* Pd₃Ge₂ in Cmcm: r2SCAN meta-GGA ρ 9.75 g/cm³, energy relative to the most stable decomposition products 40 meV/atom, atomisation energy per atom 4.45 eV/atom, total DOS at the Fermi energy 0.29 per eV per atom
* (112) RhZrGe surface in Pnma: r2SCAN meta-GGA surface energy σ 1.9 J/m2